Computed values

r²SCAN+rVV10 gives Sn2TeSe3 (Pmn21) a G of 18.7 GPa, a Young's modulus of 46.7 GPa, a Poisson's ratio ν of 0.25, a crystal density of 5.99 g/cm3, a bulk modulus of 23.9 GPa and an elastic anisotropy (universal index) of 2.9.

r2SCAN gives spinel Na2WO4 a G of 33.9 GPa, a Young's modulus of 85.6 GPa, a Poisson's ratio ν of 0.26, a crystal density of 5.20 g/cm3, a bulk modulus of 60.2 GPa and an elastic anisotropy (universal index) of 0.08.